1. MoAl5 (P6322), (10-10) facet, 12.7 Å film: DFT-r2SCAN mean distance to the nearest neighbour 2.680 Å, distance between the film's outermost nuclei 11.25 Å, shortest distance between two atoms 2.585 Å
2. TaNbC2 (R-3m): WC density of states within about 0.2 eV of the Fermi level 0.338 states/eV per atom, mean Fermi velocity 7.461 10⁵ m/s
3. Ti2Mo2CN3 (Imm2): DFT-PBEsol density of states within about 0.2 eV of the Fermi level 0.358 states/eV per atom
4. PbSe (Cmcm), two-dimensional (2D) nanosheet, 3 layers: DFT-PBE electron affinity 3.45 eV; vs lab value: PbSe (Fm-3m): electron affinity 4.2 eV
5. TaSnSe4 (P2/m), two-dimensional (2D) nanosheet, 1 layer: DFT-r2SCAN work function 5.39 eV
6. HfTiN (Cmmm), (100) facet, 7.0 Å film: SevenNet-0 (machine-learned potential) surface energy 1.72 J/m2
7. PbCdTe2 (R-3m): DFT (LDA) (remark: doubtful: it includes the strain energy of another functional's geometry) energy of formation -0.26 eV/atom
8. CdSnS3 (R3m), sheet, 1 layer: PBE+D3(BJ) mean distance to the nearest neighbour 2.560 Å, height between the outermost atoms 6.222 Å, lattice constant a 3.821 Å
9. SrC2N2S2 (C2/c), Y_Sr, 1 in 4: DFT-PBEsol (remark: doubtful) net spin moment of the cell 0.500 μB, largest spin moment on one atom 0.090 μB
10. CuCr2Se4 (I41/amd), Fe_Cu, 1 in 4: DFT-PBEsol lattice constant a 7.246 Å, lattice constant c 10.25 Å, mean distance from the doped site to its 4 nearest neighbours 2.334 Å, change in volume per atom 0.741 %
11. MgCdS2 (P3m1), (11-20) surface, 12.2 Å film: DFT-r2SCAN electron affinity 3.70 eV
12. Hf2ZrC3 (P-3m1), (10-10) surface, 11.3 Å film: r2SCAN+rVV10 density of states within about 0.2 eV of the Fermi level 0.467 states/eV per atom